DFT results

crystal & system & theory & remark & ¹⁷O isotropic hfcc [MHz] & ¹⁷O HFC tensor principal value of least magnitude [MHz] & principal value of A(¹⁷O) with the second-largest magnitude [MHz] & principal ¹⁷O hyperfine coupling constant of largest magnitude [MHz] \\
\hline
amorphous InGaZnO4 of low density (5.53 g/cm³) & O atom (neighbours Ga at 2.12 Å (which has 5 O), In at 2.12 Å (6 O), In at 2.17 Å (5 O), In at 2.18 Å (4 O); 3.75 Å from the defect) at an O vacancy with one H 2.6 Å away (charge 0; as H on metal; the missing O was bonded to 4 In; the metals nearest to the vacant site are In at 2.1 Å, In at 2.2 Å, In at 2.6 Å, In at 2.7 Å and Ga at 3.6 Å) & r2SCAN meta-GGA & not checked against measurements; a learned potential made the glass; this form is never the stable one in HSE06 & -35.5 & -25.0 & -25.2 & -56.3 \\
amorphous In-Ga-Zn oxide (In:Ga:Zn = 1:4:1) & O atom (neighbours Ga at 1.87 Å (which has 4 O), Ga at 1.92 Å (4 O), In at 2.19 Å (5 O); 2.87 Å from the defect) at an O vacancy (charge +1; the missing O was bonded to 3 Ga; nearest metals Ga at 1.8 Å, Ga at 2.1 Å, Ga at 3.0 Å, Zn at 3.1 Å and Ga at 3.5 Å) & r2SCAN meta-GGA & not checked against measurements; a learned potential made the glass; this form is never the stable one in HSE06 & -61.1 & -54.2 & -54.5 & -74.5 \\